According to PBEsol+DMFT, the (001) surface of MoCoNi2 (Cmcm) (4.1 Å film) has a calculated band gap of 0.00 eV.
According to LDA, a substitutional As impurity at the Zn site (As(Zn)) in ZnTe (1 of 27 replaced) has a calculated widest gap near the Fermi level of 0.888 eV and a calculated gap between filled and empty levels of 0.000 eV. As measured, undoped ZnTe (F-43m) has a band gap of 2.26 eV (bulk).